Calculations on the neutral V_Ga defect (site 5 of 5) in Ga5AlNP5 [Pm, No. 6] (24-atom supercell, elemental reference states) with r2SCAN+D3(BJ) yield an E_f of 4.65 eV.

With MACE-MPA-0 (machine-learned potential), we obtain for Mn6BGe2 [P-62m, No. 189] a formation energy from the elements of -0.19 eV atom⁻¹.

Calculations on a (11-20) film of NaTiS2 (~10 Å thick) with DFT-PBEsol yield a near-Fermi-level density of states (DOS, window half-width ≈ 0.2 eV) of 0.446 states/eV per atom.

Calculations on a neutral Ga vacancy (site 1 of 2) in In2GaSe2S [P3m1] (36-atom cell) with HSE06+D3(BJ) yield a theoretical largest spacing between adjacent energy levels near the Fermi level of 0.521 eV and a theoretical ε(lowest unoccupied) − ε(highest occupied) of 0.000 eV.

Calculations on the neutral V_Pd defect (site 6 of 6) in Pd3InAs [P1, No. 1] (30-atom supercell, elemental reference states) with AM05 (remark: doubtful: it includes the strain energy of another functional's geometry) yield an E_f of 1.47 eV.

With PET-MAD-S 1.6 (machine-learned potential), we obtain for Al7P4Sb3 [R3, No. 146] a cell volume per atom of 24.0 Å³/atom.

With hybrid DFT (HSE06), we obtain for La2In [Pnma, No. 62] a near-Fermi-level density of states (DOS, window half-width ≈ 0.4 eV) of 0.873 states/eV per atom.

Calculations on the neutral O_i defect in SOD-ZnO (supercell size: 24 atoms, chemical potential limit: Zn-rich) with DFT (r2SCAN) yield an E_f of 4.41 eV.

Calculations on the (110) surface of AgCu5Zn4 [P4/mmm] (6.2 Å film) with GAM (remark: doubtful: the cells may differ in a second way, such as a distortion that only some of them made, so their differences needn't come from the stated change) yield an electron work function of 4.39 eV.

Calculations on the neutral Hf_Sn defect in a sheet of Hf2SnSe6 (36-site supercell) with hybrid DFT (HSE06) yield a conduction band minimum below the vacuum level of 5.40 eV.

With DFT-PBEsol, we obtain for a (100)-oriented HfCrN surface [P4/nmm, No. 129] (7.7 Å thin film) (remark: doubtful) a near-Fermi-level density of states (DOS, window half-width ≈ 0.2 eV) of 0.471 states/eV per atom, a spin polarisation near the Fermi level of -6.79 % and a maximum site-projected spin moment of 1.657 μB.

Calculations on a (110)-oriented NbMo8 surface [I4/mmm, No. 139] (6.7 Å thin film) with hybrid DFT (HSE06) yield a near-Fermi-level density of states (DOS, window half-width ≈ 0.2 eV) of 0.745 states/eV per atom.

Calculations on the neutral Hf_La defect in LaHf2Ir2 [I4/mmm, No. 139] (25-atom supercell, elemental reference states) with DFT-PBEsol yield an E_f of 1.67 eV.

With DFT (r2SCAN), we obtain for the Te_Br defect in Cs2AgBiBr6 [I4/mmm, No. 139] (on 1 of 18 sublattice sites) a total spin moment ms of the cell of 1 μB and a maximum site-projected spin moment of 0.448 μB.

Calculations on a sheet of TiGeTe4 [Cmc21, No. 36] (2-layer-thick film) with HSE06+D3(BJ) yield a conduction band minimum below the vacuum level of 3.93 eV.

Calculations on BaGaAlTe4 [P4/nbm, No. 125] with DFT-PBEsol yield a softest optical mode frequency at q = 0 (negative if unstable) of 26.77 cm-1.